DFT results

Calculations on the (11-20) surface of Sc4InSnC2 (space group P-6m2) (8.3 Å film) with AM05 (remark: doubtful: it includes the strain energy of another functional's geometry) yield a γ_surf of 1.58 J m-2.

Calculations on a (010)-oriented surface of cesium vanadium trioxide (CsVO3) (space group Pbcm) (t_film = 18.2 Å) with r2SCAN meta-GGA yield an ionization potential of 6.19 eV.